- HfTa5C6 (hafnium tantalum carbide) (No. 12), +1.5% shear strain between [010] and [001]: SevenNet-0 (machine-learned potential) strain energy 1.055 meV/atom, shear stress component 1.968 GPa
- EuAgBi (P63/mmc), +2% biaxial strain in the (0001) plane: PET-OMat-S (machine-learned potential) strain energy 7.250 meV/atom, mean in-plane normal stress in the tension-positive convention 1.888 GPa
- 27R-CSi, -2.4% uniaxial strain along [1-100], other dimensions held: PET-OMat-S (machine-learned potential) strain energy 9.301 meV/atom, uniaxial tensile stress (negative in compression) -12.09 GPa
- half-Heusler PtSbY, +1% biaxial strain in the (001) plane: DFT (PBEsol) strain energy 2.718 meV/atom, mean in-plane normal stress in the tension-positive convention 1.856 GPa